a-InGaZnO (In:Ga:Zn = 1:3:6), O atom (neighbours Ga at 1.86 Å (which has 5 O), Zn at 1.87 Å (4 O), Zn at 1.91 Å (4 O); 2.98 Å from the defect) at an O vacancy (charge +2; the missing O was bonded to 1 Ga and 3 Zn; nearest metals Zn at 1.7 Å, Ga at 2.3 Å, Ga at 2.6 Å, Zn at 2.8 Å and Zn at 2.8 Å); HSE06 ΔSCF on r²SCAN geometries (remark: not checked against measurements; a learned potential made the glass; includes a lasting rearrangement of the glass; without the cell's charged background, about 0.2 eV higher per unit of positive charge); core-level O 1s binding-energy shift (relative to its element's mean in the defect-free film): -0.46 eV
reaction Ru(EtCp)2* → Ru(cyclo[C(CH2CH3)CCHCHCH])(EtCp)* + H* on Ru(10-15) precovered with 11.8 H per nm², 1.69 nm² cell; rev-vdW-DF2; C-H distance in the transition state (breaking bond): 1.59 Å; magnitude of the transition state's imaginary frequency (rigid slab): 819 cm-1; net Bader charge on the adsorbate in the transition state: -0.45 e; zero-point correction to the forward barrier: -0.16 eV
the gas-phase ligand exchange Ir(CH3)3F3 + Al(CH3)3 → Ir(CH3)4F2 + Al(CH3)2F; transition-state theory with Eckart tunneling on ωB97M-V//ωB97X-D3(BJ) (remark: not checked against measurements; part of the path wasn't followed, so the barrier may be higher; overstated, as the saddle lies below the reactants; the pair may be trapped as a complex; strong spin-orbit coupling is left out); log10 of the rate constant in cm³ molecule⁻¹ s⁻¹ (100 °C, high-pressure limit): -9.5; log10 of the rate constant in cm³ molecule⁻¹ s⁻¹ (200 °C, high-pressure limit): -9.5; log10 of the rate constant in cm³ molecule⁻¹ s⁻¹ (300 °C, high-pressure limit): -10.0; log10 of the rate constant in cm³ molecule⁻¹ s⁻¹ (400 °C, high-pressure limit): -10.7
α-cristobalite SiO2 (101) slab, NH2 coverage 4.9 nm⁻², etch step (*O)3Si(NH2) + HCl(g) → (*O)2SiCl(NH2) + *OH (HCl breaking the Si-O back bond), 1.63 nm² cell; transition-state theory on RPBE//r²SCAN+rVV10 (remark: r2SCAN+rVV10 missed its lab check on barriers; a higher saddle may lie on the way; the surface is metastable, as it has a lower form); log10 of the rate of crossing the barrier in s⁻¹ (from the gas at 1 Torr, per free site, 25 °C): -26.8; log10 of the rate of crossing the barrier in s⁻¹ (from the gas at 1 Torr, per free site, 250 °C): -14.4; log10 of the rate of crossing the barrier in s⁻¹ (from the gas at 1 Torr, per free site, 600 °C): -7.8